Simulation summary

Calculations on NaAg2 (space group Fd-3m) with DFT (PBE) (remark: without LO-TO splitting) yield a top zone-centre optical mode of 200 cm-1.
Calculations on ZrPtNi2Si4 (space group Pm, No. 6) with optB88-vdW yield a density of states N(E) averaged over approximately EF ± 0.2 eV of 0.395 states/eV per atom.
With PBEsol+D3(BJ), we obtain for MgO (space group Fm-3m) (+1.5% uniaxial strain along [111]) a me* of 0.34 m0.
With DFT (PBE), we obtain for PbGeMoO6 (space group P312, No. 149) a lowest zone-center optical phonon frequency (negative if imaginary) of -98.16 cm-1.